We ran GGA-PBEsol on CrNi$_3$ in P4/mmm, #123 and found that its computed band-gap energy is 0.00 eV.
We ran GGA-PBEsol on Rh2Ag in P-3m1 and found that its computed band-gap energy is 0.00 eV.
We ran rMS-RPBEl on CaIrPtGe2 in P4/nmm and found that its computed band-gap energy is 0.00 eV.
When rocksalt KBr in Fm$\bar{3}$m, #225 is calculated with GW (G0W0@PBE), the computed band-gap energy is 7.15 eV. In experiments on it, the band gap is 7.4 eV (rock salt, mostly low-temperature values).
We ran r²SCAN on ordered Ba$_{0.5}$Sr$_{0.5}$AuSi in P$\bar{6}$m2, #187 (m/n superlattice, m = 1, n = 1) and found that its computed band-gap energy is 0.00 eV.
When La$_2$FeRuGe$_2$ in P2$_1$/m, #11 (m/n superlattice, m = 2, n = 2) is calculated with GGA-PBEsol, the computed band-gap energy is 0.00 eV.
We ran HSE on CoIrAl$_2$ in P4/mmm, #123 (m/n superlattice, m = 3, n = 3) and found that its computed band-gap energy is 0.00 eV.
When YRuPd in Imma, #74 is calculated with GGA-PBEsol, the computed band-gap energy is 0.00 eV.